Ta2Nb2As5P3 in P1 by GAM → enthalpy of mixing ΔH_mix from the Cm end members TaNbAs4 and TaNbP4 37.86 meV/atom